Calculated properties

crystal, method, "log10 of the reverse rate coefficient in s⁻¹ per surface site at 300 °C, for unit coverages of the reacting species"
reaction TaHCp2* → TaH(Cp)* + (Cp)* on N-terminated ε-TaN(10-11), harmonic transition-state theory on RPBE//rev-vdW-DF2, 1.1